Calculated properties

Calculations on the reaction C4H12NSi* + H2 → C4H13NSi + H* at a full inhibitor layer of bis(dimethylamino)dimethylsilane (bound by SiMe2(NMe2)2 + H* → SiC4H12N* + C2H7N; 0.7 per nm²) on model SiOCH: methylated a-SiO2, 2.8 Si-CH3 nm⁻², 1.4 OH nm⁻² (1.45 nm² cell, gas at 10 Pa) with transition-state theory on rev-vdW-DF2//r²SCAN+rVV10 (remark: r2SCAN+rVV10 missed its lab check on layers' densities and losses; one patch of a glass that a learned potential made; the slab may have a lower form) yield a log10 of the net rate per site in s⁻¹, ignoring competing reactions (150 °C) of -26.9, a log10 of the net rate per site in s⁻¹, ignoring competing reactions (250 °C) of -21.4, a log10 of the net rate per site in s⁻¹, ignoring competing reactions (350 °C) of -17.6 and a log10 of the net rate per site in s⁻¹, ignoring competing reactions (450 °C) of -14.8.